First-principles data

## a free-standing (101) film of 8 cation layers cut from polar orthorhombic (Pca21) HfO2, polar axis c, with 3 HF taken up on each face per 36 Å² cell
r2SCAN on r2SCAN+rVV10 geometries results
remark: not checked against measurements; it may have no barrier to the lower form; sensitive to the arrangement of H; only metastable
E_vac(P+ face) − E_vac(P− face): -2.46 eV

## slab model of the orthorhombic Pca21 Hf₀.₅Zr₀.₅O₂ (111) surface (free-standing, 4 cation layers), polar axis c, Hf and Zr in alternate planes, with 4 H2O taken up on each face and 1 × (H⁺ taken off on the positive face and H⁺ added on the negative face) per 45 Å² cell
LDA on r2SCAN+rVV10 geometries results
remark: not checked against measurements; some molecules are loosely bound and turn easily; sensitive to the arrangement of H
E_vac(P+ face) − E_vac(P− face): 0.93 eV

## slab model of the orthorhombic Pca21 ZrO₂ (011) surface (free-standing, 8 cation layers), polar axis c, with 3 HCl taken up on each face per 38 Å² cell
r2SCAN+rVV10 results
remark: not checked against measurements; it may have no barrier to the lower form; sensitive to the arrangement of H; only metastable
E_vac(P+ face) − E_vac(P− face): -0.36 eV